First-principles data

With HSE06, we obtain for stillwellite-type NdSiBO5 (space group P3_1) (remark: 4f levels left out) a calculated direct band gap of 7.29 eV. Calculations on monoclinic lanthanum tantalate (space group P2_1/c) with HSE06 yield a calculated direct band gap of 5.17 eV and a calculated band gap with SOC of 5.02 eV. Calculations on orthorhombic barium titanate with r2SCANh yield a calculated direct band gap of 4.00 eV, a calculated band gap with SOC of 3.54 eV, a theoretical density of 5.99 g/cm3 and an energy above the convex hull of competing phases of -40 meV atom⁻¹. When BaTiO3 (tetragonal, P4mm) is measured, the smallest direct gap is 3.05 eV (single crystal, 298 K, from k^2 extrapolation, optical absorption edge), the band gap is 3.3 eV and the density is 6000 kg/m³. With HSE06, we obtain for SmBS3 (space group Pna2_1) (remark: 4f levels left out) a calculated direct band gap of 3.39 eV and a calculated band gap with SOC of 3.28 eV.